First-principles data

1. hexagonal ScRbTe2 (space group #194), neutral scandium vacancy, calculated in a cell of 32 atoms: r2SCAN (remark: doubtful: the moment doesn't fit the electron count, so bands are partly filled on this k-mesh) net spin magnetic moment per cell 1.176 Bohr magnetons, largest on-site spin moment 0.133 Bohr magnetons
2. tetragonal InSc6YN8 (space group #123), neutral scandium vacancy (site 3 of 3), calculated in a cell of 32 atoms: AK13 (remark: doubtful: the moment doesn't fit the electron count, so bands are partly filled on this k-mesh) net spin magnetic moment per cell 2.63 Bohr magnetons, largest on-site spin moment 0.311 Bohr magnetons
3. Na6OTe2 (space group P-3m1), neutral Cu interstitial, 27-atom cell: r2SCAN net spin magnetic moment per cell 0.926 Bohr magnetons, largest on-site spin moment 0.023 Bohr magnetons
4. orthorhombic AuKSe (space group #63), mercury substitutional on gold, 1 out of 8: mBEEF net spin magnetic moment per cell 0.999 Bohr magnetons, largest on-site spin moment 0.218 Bohr magnetons
5. 3R β-CuCNS (space group #160), molybdenum substitutional on copper, 1 out of 8: MS0 net spin magnetic moment per cell 0.999 Bohr magnetons, largest on-site spin moment 0.520 Bohr magnetons
6. rhombohedral La2MgGeO6 (space group #148), potassium substitutional on lanthanum, 1 out of 6: rev-vdW-DF2 net spin magnetic moment per cell 1.944 Bohr magnetons, largest on-site spin moment 0.292 Bohr magnetons
7. cubic Al2CuO4 (space group #227), silver substitutional on copper, 1 out of 4: r2SCAN net spin magnetic moment per cell 4 Bohr magnetons, largest on-site spin moment 0.717 Bohr magnetons
8. trigonal Al2In2NP3 (space group #156), neutral indium vacancy (next to 3 N and 1 P), calculated in a cell of 32 atoms: rMS-RPBEl (remark: doubtful: the moment doesn't fit the electron count, so bands are partly filled on this k-mesh) net spin magnetic moment per cell 1.465 Bohr magnetons, largest on-site spin moment 0.461 Bohr magnetons